Calculated properties

MnCu₄S₅ (I-4), (100) face, 8.1 Å thick by BEEF-vdW → calculated bandgap energy 0.00 eV